Simulation summary

| compound | symmetry | case | theory | mean distance to the closest neighbouring atom [Å] | shortest center-to-vertex distance in the Ni coordination polyhedron [Å] | longest Ni–X distance (X = first-shell neighbor) [Å] |
|---|---|---|---|---|---|---|
| TaNi3 | Pmmn | +2% uniaxial strain along [100], other dimensions held | DFT (r2SCAN) | 2.509 | 2.500 | 2.669 |